Computed values

KRb5Au2Br4 (C2/m) / PBEsol / bulk modulus: 13 GPa
V₅Al (Cmmm) / r2SCAN / bulk modulus: 178 GPa
CdSbO₂Cl (P2₁/m) / PBEsol / bulk modulus: 56 GPa
Sr5N2Se2 (C2/m) / PET-MAD-S 1.6 (machine-learned potential) / bulk modulus: 47 GPa